Simulation summary

[RPBE//r2SCAN+rVV10] AlF₃ in the amorphous phase, ligand transfer F* + Zn(C2H5)2 → C2H5* + ZnF(C2H5), which hands C2H5 to a top Al atom (originally bonded to 5 F), cell area 1.39 nm² (remark: not checked against measurements; one site of one small amorphous model): energy of the most stable bound state found, relative to the separated reactants = -0.29 eV, reaction energy from the most strongly bound state found to the separated products = 0.95 eV